Calculated properties

monoclinic LiN3 in C2/m by PBEsol, harmonic => lowest non-acoustic phonon frequency at Γ using the PBEsol functional (negative values denote imaginary modes) 122 cm-1, highest zone-centre vibrational frequency in PBEsol neglecting LO–TO splitting 2117 cm-1, min ω_ph(q) over cell-doubling q (PBEsol, < 0 if imaginary) 74 cm-1, most negative phonon frequency (PBEsol, 0 if no imaginary modes) 0 cm-1, maximum phonon frequency (PBEsol) 2117 cm-1, centroid of the PBEsol phonon density of states 471 cm-1
Hf2TaGe2 in P4/mbm, element: Ge by PBEsol, harmonic => lowest non-acoustic phonon frequency at Γ using the PBEsol functional (negative values denote imaginary modes) 87 cm-1, highest zone-centre vibrational frequency in PBEsol neglecting LO–TO splitting 278 cm-1, min ω_ph(q) over cell-doubling q (PBEsol, < 0 if imaginary) 62 cm-1, most negative phonon frequency (PBEsol, 0 if no imaginary modes) 0 cm-1, maximum phonon frequency (PBEsol) 283 cm-1, centroid of the PBEsol phonon density of states 163 cm-1
orthorhombic IrSbS in Pca21, element: Sb by PBEsol, harmonic => lowest non-acoustic phonon frequency at Γ using the PBEsol functional (negative values denote imaginary modes) 107 cm-1, highest zone-centre vibrational frequency in PBEsol neglecting LO–TO splitting 361 cm-1, min ω_ph(q) over cell-doubling q (PBEsol, < 0 if imaginary) 69 cm-1, most negative phonon frequency (PBEsol, 0 if no imaginary modes) 0 cm-1, maximum phonon frequency (PBEsol) 362 cm-1, centroid of the PBEsol phonon density of states 214 cm-1
orthorhombic Y3Ni2Ru4Sn5 in Immm by PBEsol, harmonic => lowest non-acoustic phonon frequency at Γ using the PBEsol functional (negative values denote imaginary modes) -5 cm-1, highest zone-centre vibrational frequency in PBEsol neglecting LO–TO splitting 269 cm-1, min ω_ph(q) over cell-doubling q (PBEsol, < 0 if imaginary) -44 cm-1, most negative phonon frequency (PBEsol, 0 if no imaginary modes) -44 cm-1, maximum phonon frequency (PBEsol) 275 cm-1